Simulation summary

An O atom (bonded to 1 In and 2 Ga; 2.79 Å from the defect) at an O vacancy holding two H (charge +2; as one H on metal and a hydroxyl; the missing O was bonded to 2 Ga and 1 Zn; nearest metals Ga at 1.8 Å, Zn at 1.9 Å, Ga at 2.4 Å, In at 2.8 Å and Zn at 3.6 Å) in amorphous InGaZnO4 (cooled at 270 K/ps) was studied in DFT (r2SCAN) (remark: such values missed their lab check; a learned potential made the glass; includes a lasting rearrangement of the glass), where its ¹⁷O QCC (C_Q) equals -3.89 MHz and its EFG asymmetry parameter η equals 0.86.